Computed values

crystal	space group	system	theory	remark	WF [eV]	experimental value
Cu-Ni-Sn compound Cu$_2$NiSn	Cmcm	(001)-oriented surface, 4.3 Å film	AM05	-	4.3	-
tantalum nickel boride (TaNiB$_2$)	-	thin (001)-oriented layer, about 8 Å thick, with Pt for the outermost Ni	PBEsol	-	5.3	-
HfTiS2Se2	P2/m	sheet, 2 layers	optB88-vdW	-	5.8	-
europium cobalt silicide (EuCo$_2$Si$_2$)	I4/mmm	(101)-oriented surface, 3.6 Å film	PBE	-	4.7	-
tantalum tungsten molybdenum sulfide (TaWMoS$_6$)	Cm	freestanding sheet, 2 layers	PBE+D3(BJ)	-	5.8	-
titanium tungsten oxide (TiWO$_4$)	I$\bar{4}$m2	(100)-oriented surface, 3.9 Å film	r2SCAN+SOC	-	4.0	-
Tl-In-Bi compound TlInBi$_2$	Pmma	(100)-oriented surface, 7.2 Å film	r2SCAN	-	4.1	-
As$_2$SSe$_2$	-	point defect P$_{S}$ (1-fold site) in a sheet, 16.7% P	AM05	doubtful	5.0	-
LuB2	-	(11-20) film, about 10 Å thick, with Zr for the outermost Lu	LDA	-	4.1	-
Mn-Fe compound MnFe$_3$	C2/m	(010)-oriented surface, 7.2 Å film	LDA	doubtful	4.7	-
(100) Fe$_2$BaPAs surface	I4mm	5.8 Å film	WC	doubtful	3.2	-
NiGe (nickel germanide)	-	thin (100)-oriented layer, about 8 Å thick, with Al for the outermost Ge	PBE	-	4.0	-
Ag-Al compound AgAl$_3$	C2/m	(001)-oriented surface, 14.4 Å film	LDA	-	4.3	-
(10$\bar{1}$1) hcp rhodium surface	-	6.2 Å film	PBE	-	5.0	Rh (Fm-3m): work function 4.98 eV (thermionic)
(11$\bar{2}$0) In$_2$CO surface	R3m	5.5 Å film	PBE	doubtful	4.7	-
tantalum vanadium nitride (TaVN$_2$)	Imm2	(100)-oriented surface, 7.2 Å film	PBE	-	4.3	-
hafnium nickel arsenide (HfNi$_4$As$_2$)	P4$_2$/mnm	(001)-oriented surface, 5.6 Å film	PBE	-	4.5	-
yttrium scandium indium nitride (YScInN$_3$)	C2/m	(100)-oriented surface, 4.9 Å film	r2SCAN	-	2.9	-
Ni$_2$AsI	-	thin (11$\bar{2}$0)-oriented layer, about 8 Å thick (on the ordered crystal's own axes), with Br for the outermost I	PBE	-	5.2	-
copper tin oxide (CuSnO$_2$)	P4mm	freestanding sheet, 2 layers	LDA	doubtful	5.4	-
indium gallium selenide (In$_2$GaSe$_4$)	P3m1	freestanding sheet, 1 layer	rVV10	doubtful	4.3	-
NiSi (nickel monosilicide)	Pmmn	(001)-oriented surface, 14.0 Å film	PBE	-	4.6	NiSi (Pnma): work function 4.84 eV
(010) monoclinic niobium ditelluride surface	-	5.5 Å film	r2SCAN	-	5.3	-
(001) FeB-type manganese monoboride surface	Pnma	8.2 Å film	PBE	-	4.8	-
(010) NiCoGeSi surface	Pmc2$_1$	17.7 Å film	PBE	-	4.3	-
Ca-Li compound CaLi$_2$	-	thin (10$\bar{1}$0)-oriented layer, about 11 Å thick, with Ba for the outermost Ca	r2SCAN+SOC	-	2.2	-
Au-Ag compound Au$_2$Ag	Immm	(010)-oriented surface, 4.1 Å film	PBEsol	-	5.0	-
Mo-Ag compound Mo$_4$Ag	Fmmm	(010)-oriented surface, 8.8 Å film	LDA	-	5.0	-
titanium niobium germanide (TiNbGe$_2$)	Cmmm	(010)-oriented surface, 9.4 Å film	PBEsol	-	3.8	-
hafnium vanadium silicide (HfVSi)	P4/nmm	(100)-oriented surface, 9.1 Å film	PBEsol	-	4.2	-
Fe-Ru compound FeRu	P4/mmm	(110)-oriented surface, 9.1 Å film	PBE	doubtful	4.6	-
(0001) CrSi2-type Sn$_2$Hf surface	-	7.7 Å film	PBE	-	4.0	-